Simulation summary

amorphous-phase InGaZnO<sub>4</sub>, O atom (bonded to 2 Ga and 2 Zn at 1.83 to 2.38 Å), undefected host, quenched structure no. 6; r²SCAN (remark: such values missed their lab check; a learned potential made the glass); quadrupole coupling C_Q of ¹⁷O -4.25 MHz; field-gradient asymmetry η 0.56